HISS predicts that an oxygen-site vacancy paired with silicon at the hafnium position in ordered Hf0.5Zr0.5O2 (Pc) (on the O site with 2 Hf + 1 Zr neighbours at a mean 2.11 Å, net spin 0 μB at charge +2 and 1 μB at charge +1) (remark: one charge is never the lowest (negative U); from an extrapolated curve; such barriers missed their lab check, and real ones can be far lower) has a classical capture barrier from the configuration-coordinate curves (electron capture at charge +2) of 0.03 eV.

r2SCAN meta-GGA predicts that a silicon-site vacancy paired with phosphorus at the silicon position in 4H-carborundum (on the hexagonal site of Si and the quasi-cubic site of Si, net spin 2 μB at charge +1 and 3 μB at charge 0, in a metastable form at charge +1) (remark: the same atoms are lower as another defect; may be a broken-symmetry spin state; the spin is unsure; such barriers missed their lab check, and real ones can be far lower) has a classical capture barrier from the configuration-coordinate curves (hole capture at charge 0) of 0.03 eV and a Marcus capture barrier (hole capture at charge 0) of 0.03 eV.

HSE06 hybrid DFT predicts that an oxygen-site vacancy paired with beryllium at the gallium position in β-gallium sesquioxide (on the Ga site with 6 O neighbours at a mean 2.00 Å and the O site with 3 Ga neighbours at a mean 1.87 Å, net spin 1 μB at charge 0 and 0 μB at charge -1, in a metastable form at charge 0) (remark: one charge is never the lowest (negative U); such barriers missed their lab check, and real ones can be far lower) has a classical capture barrier from the configuration-coordinate curves (electron capture at charge 0) of 0.04 eV and a Marcus capture barrier (electron capture at charge 0) of 0.05 eV.

r2SCAN meta-GGA gives hydrogen at an interstitial site paired with niobium at the hafnium position in m-hafnium(IV) oxide (net spin 0 μB at charge 0 and 1 μB at charge -1) (remark: the host also self-traps holes; such barriers missed their lab check, and real ones can be far lower) a classical capture barrier from the configuration-coordinate curves (hole capture at charge -1) of 2.50 eV and a Marcus capture barrier (hole capture at charge -1) of 2.27 eV.

HSE06 hybrid DFT gives arsenic at the oxygen position in alpha-aluminum(III) oxide (net spin 0 μB at charge +5 and 1 μB at charge +4) (remark: it has rearranged away from the named sites; an unsure charge correction; such barriers missed their lab check, and real ones can be far lower) a classical capture barrier from the configuration-coordinate curves (hole capture at charge +4) of 0.19 eV and a Marcus capture barrier (hole capture at charge +4) of 0.17 eV.

DD-r²SCAN gives interstitial silicon paired with a substitutional antimony atom in diamond cubic elemental silicon (Fd-3m) (net spin 1 μB at charge 0 and 0 μB at charge -1) (remark: it has rearranged away from the named sites; such barriers missed their lab check, and real ones can be far lower) a classical capture barrier from the configuration-coordinate curves (electron capture at charge 0) of 1.27 eV and a Marcus capture barrier (electron capture at charge 0) of 0.55 eV.